DFT results

Task: estimate the HSE06 result for hexagonal LaCu2Zn3 (space group P6/mmm).
Answer: calculated band gap 0.00 eV

Task: estimate the ωB97X result for AgGa5Te8 (space group P-42m).
Answer: calculated band gap 5.10 eV

Task: estimate the v2-sregTM result for orthorhombic CaMg3O4 (space group Cmmm).
Answer: calculated band gap 4.36 eV

Task: estimate the PBEsol+SOC result for tetragonal Ta3Mn (space group P4/mmm).
Answer: calculated band gap 0.00 eV

Task: estimate the HSE06 result for rhombohedral ordered HgSe0.4Te0.6 (space group R3m).
Answer: calculated band gap 0.00 eV

Q: What does HSE06 give for tetragonal Nb3NiMo4 (space group P4/mmm)?
A: The calculated band gap is 0.00 eV.

Q: What does HSE06 give for tetragonal Ga2AlP3 (space group I-4m2) (biaxial ε_∥ = +0.75%, (001) plane)?
A: The calculated band gap is 2.22 eV.

Task: estimate the HSE06 result for L10 manganese aluminum (uniaxially strained by +0.5% along [100]).
Answer: calculated band gap 0.00 eV

Q: What does r²SCAN give for rhombohedral MgInAlO4 (space group R3m) (uniaxially strained by +3% along [0001])?
A: The calculated band gap is 3.18 eV.

Q: What does HSE06 give for ThCr2Si2-type SrCo2Si2 (biaxial ε_∥ = +0.5%, (001) plane)?
A: The calculated band gap is 0.00 eV.

Task: estimate the r²SCAN result for cubic Li3PTe4 (space group I-43m).
Answer: calculated band gap 0.00 eV

Task: estimate the PBEsol result for tetragonal lanthanum tantalate (space group I41/a) (biaxial ε_∥ = +3.6%, (001) plane).
Answer: calculated band gap 4.42 eV